First-principles data

WAlO4 in Cmmm, +3.6% biaxial strain in the (010) plane, other dimensions held by DFT-PBEsol (remark: without LO-TO splitting) → highest phonon wavenumber at q = 0 (without LO–TO splitting) 774 1/cm
trigonal Ta$_4$Nb$_2$C$_3$ in P3m1 by WC → N(E) within ~0.2 eV of E$_F$ 0.259 states/eV per atom
hexagonal LaCu$_2$Zn$_3$ in P6/mmm by DFT-PBEsol → bulk modulus K 97 GPa
orthorhombic ordered Ba$_2$Si$_{0.5}$Ge$_{0.5}$O$_4$ in Pmn2$_1$ by DFT-HSE06 → V/N 16.5 Å³/atom
CdCN2 in R-3m by DFT-PBEsol → minimum optical phonon frequency ω$_{min}$ at the Γ point (imaginary modes negative) 193.9 1/cm, lattice thermal conductivity perpendicular to the c axis at room temperature 5.701 W m⁻¹ K⁻¹
CdZnS2 in P-4m2, +1.6% uniaxial strain along [001] by DFT-PBEsol → calculated band gap 1.32 eV
orthorhombic ordered Zn$_{0.5}$Hg$_{0.5}$S in Pmn2$_1$ by PET-OMAD-S (machine-learned potential) → formation enthalpy -0.44 eV/atom
AlBNP in P3m1, -2% uniaxial strain along [1-100] by DFT (LDA) → calculated minimum vertical band gap 1.246 eV
monoclinic Ir$_4$Cu$_5$Pd in P2/m by DFT-PBEsol → V/N 13.0 Å³/atom
tetragonal ordered Mg$_{0.2}$Hg$_{0.8}$S$_{0.2}$Te$_{0.8}$ in I$\bar{4}$m2 by DFT-HSE06 → calculated minimum vertical band gap 0.501 eV
rhombohedral ordered ScSe$_{0.5}$S$_{0.5}$ in R3m by PET-OMAD-S (machine-learned potential) → shear modulus (VRH average) 56.97 GPa, E$_{VRH}$ 142.8 GPa, elastic stiffness constant C$_{11}$ 158.2 GPa, elastic stiffness constant C$_{12}$ 48.32 GPa, elastic stiffness constant C$_{13}$ 70.52 GPa, elastic stiffness constant C$_{33}$ 180.4 GPa
tetragonal MgZn$_2$O$_3$ in I4/mmm, +2.25% biaxial strain in the (001) plane by DFT-PBEsol → total energy per atom referenced to zero strain 6.274 meV/atom, mean biaxial stress (tension positive) 5.005 GPa
tetragonal ordered Al$_{0.5}$In$_{0.5}$O in I4mm by r2SCAN+D4 → formation enthalpy -2.10 eV/atom
hexagonal ordered MoAs$_{0.4}$P$_{0.6}$ in P$\bar{6}$m2 by DFT-HSE06 → N(E) within ~0.2 eV of E$_F$ 0.328 states/eV per atom
trigonal SrZnO$_2$ in P3$_1$21 by vdW-DF-cx → orientationally averaged effective hole mass (harmonic average) 3.209 m0, shear modulus (VRH average) 25.62 GPa, E$_{VRH}$ 71.15 GPa, elastic stiffness constant C$_{11}$ 147.8 GPa, elastic stiffness constant C$_{12}$ 107.1 GPa
cubic NbIrPb in F$\bar{4}$3m by TASK → conduction-band effective mass 0.27 m0